Computed values

We ran PET-OMat-S (machine-learned potential) on the Pt-Mg-Al compound Pt6MgAl in Fm-3m and found that its lowest optical phonon at the zone centre (negative if imaginary) is 24.78 cm⁻¹.
We ran rev-vdW-DF2 on NbAs (niobium monoarsenide) in I41md and found that its lowest optical phonon at the zone centre (negative if imaginary) is 145.0 cm⁻¹.
We ran r2SCAN on the copper indium gallium sulfide Cu2InGaS4 in I-4 (-1.5% strain applied along the [110] axis) and found that its lowest optical phonon at the zone centre (negative if imaginary) is 75.53 cm⁻¹.
We ran HSE06 on TaSnSe2 in P-6m2 (-0.75% uniaxial strain along [1-100]) and found that its lowest optical phonon at the zone centre (negative if imaginary) is 32.12 cm⁻¹.
We ran HSE06 on 4H-carborundum and found that its lowest optical phonon at the zone centre (negative if imaginary) is 198.7 cm⁻¹.
When the tungsten aluminum oxide WAlO4 in C2/m is calculated with PBEsol, the lowest optical phonon at the zone centre (negative if imaginary) is 155.6 cm⁻¹.
We ran PBEsol on cubic Laves phase NbCr2 and found that its lowest optical phonon at the zone centre (negative if imaginary) is 195.2 cm⁻¹.
When InGa3Te2S2 in P3m1 is calculated with rVV10, the lowest optical phonon at the zone centre (negative if imaginary) is 19.83 cm⁻¹.
When WSn3S6Te2 in P3m1 (on the lattice of WMo3S6Te2) is calculated with r2SCAN+rVV10, the lowest optical phonon at the zone centre (negative if imaginary) is 17.96 cm⁻¹.
When Cd3In2GaP3Se3 in Cm (at 2 gigapascals) is calculated with MACE-MPA-0+D3(BJ) (machine-learned potential), the lowest optical phonon at the zone centre (negative if imaginary) is 40.37 cm⁻¹.
We ran PBEsol on the copper cadmium oxide Cu2CdO4 in I41/amd and found that its lowest optical phonon at the zone centre (negative if imaginary) is 40.61 cm⁻¹.
When the hafnium vanadium phosphide HfV3P2 in I4mm ((110) plane strained biaxially by +0.75%) is calculated with HSE06, the lowest optical phonon at the zone centre (negative if imaginary) is 111.0 cm⁻¹.
We ran HSE03 on the Mn-Fe-Pt compound MnFe2Pt3 in P4/mmm (remark: not the ground state; doubtful: the result may have an error that comes from the set-up or the analysis) and found that its lowest optical phonon at the zone centre (negative if imaginary) is -416.1 cm⁻¹.
When Nb8Hf in I4/mmm (on the lattice of Nb8V) is calculated with PBEsol, the lowest optical phonon at the zone centre (negative if imaginary) is 95.36 cm⁻¹.
When ZrCu4ZnAl2 in P4/mmm is calculated with HSE06, the lowest optical phonon at the zone centre (negative if imaginary) is 70.14 cm⁻¹.
When the titanium tantalum carbide Ti7TaC4 in R3m is calculated with GFN1-xTB (tight binding), the lowest optical phonon at the zone centre (negative if imaginary) is 149.0 cm⁻¹.
When the bismuth indium selenide Bi3InSe6 in R3m is calculated with rVV10, the lowest optical phonon at the zone centre (negative if imaginary) is 19.23 cm⁻¹.
When NaBVO4 in I-4 is calculated with MACE-MPA-0 (machine-learned potential), the lowest optical phonon at the zone centre (negative if imaginary) is 119.1 cm⁻¹.
We ran GAM on Rb4SSe in P4/mmm ((001) plane strained biaxially by +0.5%) and found that its lowest optical phonon at the zone centre (negative if imaginary) is 48.35 cm⁻¹, its mean electronic relative permittivity is 3.276, its long-wavelength refractive index (mean over directions) is 1.810 and its birefringence (extraordinary less ordinary index) is 0.000.
We ran r2SCAN on GaAlAsSb in Pmc21 ((100) plane strained biaxially by -0.5%) and found that its lowest optical phonon at the zone centre (negative if imaginary) is 53.08 cm⁻¹.
We ran PET-MAD-S 1.6 (machine-learned potential) on the magnesium nickel thorium nitride MgNiTh2N4 in Pmm2 and found that its lowest optical phonon at the zone centre (negative if imaginary) is 75.12 cm⁻¹.
We ran SevenNet-l3i5 (machine-learned potential) on the molybdenum iron scandium nitride MoFe2ScN in P4/mmm (same cell size and shape as MoFe2GaN) and found that its lowest optical phonon at the zone centre (negative if imaginary) is -195.2 cm⁻¹.
When Al2NP in P3m1 (at 5 GPa) is calculated with r2SCAN, the lowest optical phonon at the zone centre (negative if imaginary) is 158.0 cm⁻¹.
We ran MACE-MPA-0 (machine-learned potential) on the V-Mn-In compound VMnIn2 in F-43m and found that its lowest optical phonon at the zone centre (negative if imaginary) is 78.00 cm⁻¹.